Simulation summary

Q: What does GGA-PBEsol give for Cu1 In1 O2 [#160] (-1.5% [112̄0] uniaxial strain)?
A: The density of states within about 0.2 eV of the Fermi level is 0.360 states/eV per atom and the mean Fermi velocity is 1.647 10⁵ m/s.

Task: estimate the rev-vdW-DF2 result for S2 Se2 Sn1 W1 [#10] (pressurized to 4 GPa).
Answer: density of states within about 0.2 eV of the Fermi level 0.419 states/eV per atom

Q: What does vdW-DF-C09 give for Zr2SSe2Te [Cm] (remark: doubtful)?
A: The density of states within about 0.2 eV of the Fermi level is 0.116 states/eV per atom.

Q: What does GGA-PBEsol give for TiPdSi2 [P21/m] (+3.6% shear strain between [001] and [010])?
A: The density of states within about 0.2 eV of the Fermi level is 0.334 states/eV per atom, the energy relative to the unstrained cell is 4.907 meV/atom and the shear stress is 2.986 GPa.

Task: estimate the revPBE result for Nb1 P1 [#194] (initially NiAs-type).
Answer: density of states within about 0.2 eV of the Fermi level 0.425 states/eV per atom

Q: What does GGA-PBEsol give for Ba1 Si2 [#191] (pressurized to 1 GPa)?
A: The density of states within about 0.2 eV of the Fermi level is 0.564 states/eV per atom.

Task: estimate the PW91 result for L12 YPt3 [Pm-3m].
Answer: density of states within about 0.2 eV of the Fermi level 0.654 states/eV per atom and mean Fermi velocity 4.195 10⁵ m/s

Q: What does GGA-PBEsol give for Cr1 Ga1 P1 [#189] (+0.8% [11̄00] uniaxial strain)?
A: The density of states within about 0.2 eV of the Fermi level is 0.787 states/eV per atom, the spin polarisation near the Fermi level is -3.49 %, the largest spin moment on one atom is 0.579 μB, the energy relative to the unstrained cell is 0.126 meV/atom and the uniaxial stress, positive in tension is 0.165 GPa.